DFT results

r2SCAN+rVV10//rev-vdW-DF2 run on Cl elimination from adsorbed SiHCl3 to adsorbed SiHCl2 on Si-terminated PtSi(011) (lattice axes b < a < c) carrying 15.8 preadsorbed Si/nm², surface cell area 1.58 nm² (remark: the same calculation in rev-vdW-DF2 missed its lab check on clean surfaces' barriers; the surface itself rearranges; the layer rearranges into a lower form than its reference; the layer rearranges into a higher form than its reference, and a lower one may exist; the search may have missed a lower arrangement of the layer; the saddle is mainly another motion than the bond's breaking) finished: reverse barrier height, Eb,rev, from products at infinite separation on the surface = 1.54 eV
optB88-vdW//rev-vdW-DF2 run on the reaction AlH(CH3)2* → Al(CH3)2* + H* on Al-terminated RuAl(100) precovered with 1.9 PF3 per nm², 1.07 nm² cell (remark: the same calculation in rev-vdW-DF2 missed its lab check on clean surfaces' barriers) finished: reverse barrier height, Eb,rev, from products at infinite separation on the surface = 0.40 eV, energy of the activated complex relative to the reactant in the gas phase = -1.28 eV, ETS(covered) − ETS(clean), both relative to the gas phase = -0.36 eV